First-principles data

When Si on N's site in wurtzite GaN (P63mc) (charge 0, spin 1/2, about C1 symmetry, nucleus: Ga with 4 N at 1.93 to 1.95 Å, 4.99 Å from the atom with the most spin) is calculated with hybrid DFT (HSE06) (remark: the isotropic part lacks core polarization), the ⁶⁹Ga A-tensor eigenvalue of least magnitude is 18.7 MHz, the middle principal value of A(⁶⁹Ga) by magnitude is 19.6 MHz and the gallium-69 hyperfine parameter along the principal axis of strongest coupling is 29.7 MHz.